Calculated properties

ordered K1.5Li0.5PaSe3 (C2/m, #12); r2SCAN+rVV10; conduction-band density-of-states effective mass: 15 m0; effective conduction band density of states (300 K): 1.5e+21 cm^-3; separation between the lowest conduction band and the next one of the same spin: 0.00 eV; density of states effective mass of holes: 30 m0; Nv at 300 K: 4.1e+21 cm^-3; E(VB) − E(VB−1) in the spin channel of the valence-band maximum: 1.89 eV